According to transition-state theory on rev-vdW-DF2//r2SCAN+rVV10, the reaction Ru(chd)(CO)3 → C9H7O3Ru* + H* (by C-H scission, on the surface's metal atoms; Ru(chd)(CO)3 = tricarbonyl(1,3-cyclohexadiene)ruthenium) at a full inhibitor layer of butanethiol (bound by BuSH → C4H9S* + ½ H2; 5.6 per nm²), less one molecule per cell, on bare TiN(100) (1.78 nm² cell, gas at 10 Pa) (remark: not checked against measurements; from a constrained structure, not a true saddle; the final products' energy is unknown; the reference layer relaxed to a lower form; with estimated vibrations) has a log10 of the site-normalized net reaction rate in s⁻¹ at 150 °C, with competing channels neglected of -34.8, a log10 of the site-normalized net reaction rate in s⁻¹ at 250 °C, with competing channels neglected of -28.6 and a log10 of the site-normalized net reaction rate in s⁻¹ at 350 °C, with competing channels neglected of -24.2. According to transition-state theory on r2SCAN+rVV10, the reaction MoCl5 → MoCl5* (between the inhibitors) at a full inhibitor layer of C6H6 (bound by C6H6 → C6H5* + ½ H2; 2.7 per nm²) on pristine W(110) (1.48 nm² slab cell, gas phase at 10 Pa) (remark: not checked against measurements; each molecule is taken to wait as the bound ion; from a constrained structure, not a true saddle; the adsorbed precursor is ionized, so this holds only at about one per cell; the inhibitors move aside, over an unknown barrier; the product can fall back, so it assumes a further step that takes 1 s; the top may be a constrained point on the way into the layer; with estimated vibrations) has a log10 of the site-normalized net reaction rate in s⁻¹ at 250 °C, with competing channels neglected of 0.6, a log10 of the site-normalized net reaction rate in s⁻¹ at 400 °C, with competing channels neglected of -0.1 and a log10 of the site-normalized net reaction rate in s⁻¹ at 550 °C, with competing channels neglected of -2.4. At the transition-state theory on r2SCAN+rVV10 level, the reaction O-H* + AlCl3 → O-AlCl2* + HCl at a full inhibitor layer of (dimethylamino)trimethylsilane (bound by SiMe3(NMe2) + H* → SiC3H9* + C2H7N; 2.8 per nm²), less one molecule per cell, on amorphous SiO2 with 4.1 OH/nm² (1.45 nm² slab cell, gas phase at 10 Pa) (remark: not checked against measurements; one patch of a glass that a learned potential made; the slab has a lower form; with estimated vibrations) shows a log10 of the site-normalized net reaction rate in s⁻¹ at 150 °C, with competing channels neglected of 4.3, a log10 of the site-normalized net reaction rate in s⁻¹ at 250 °C, with competing channels neglected of 4.3 and a log10 of the site-normalized net reaction rate in s⁻¹ at 350 °C, with competing channels neglected of 4.3. At the transition-state theory on ωB97M-V//r2SCAN+rVV10 level, the reaction C3H7Cl2Si* + H2 → C3H8Cl2Si + H* at a full inhibitor layer of trichloro(propyl)silane (bound by Si(nPr)Cl3 + H* → SiC3H7Cl2* + HCl; 2.7 per nm²) on amorphous Al2O3 with 7.2 OH/nm² (1.11 nm² slab cell, gas phase at 10 Pa) (remark: r2SCAN+rVV10 missed its lab check on layers' densities and losses; a higher saddle may lie on the way; one patch of a glass that a learned potential made; other bonds change too; the loss may only thin the layer; the slab has a lower form) shows a log10 of the site-normalized net reaction rate in s⁻¹ at 150 °C, with competing channels neglected of -22.5, a log10 of the site-normalized net reaction rate in s⁻¹ at 250 °C, with competing channels neglected of -17.7, a log10 of the site-normalized net reaction rate in s⁻¹ at 350 °C, with competing channels neglected of -14.5 and a log10 of the site-normalized net reaction rate in s⁻¹ at 450 °C, with competing channels neglected of -12.2.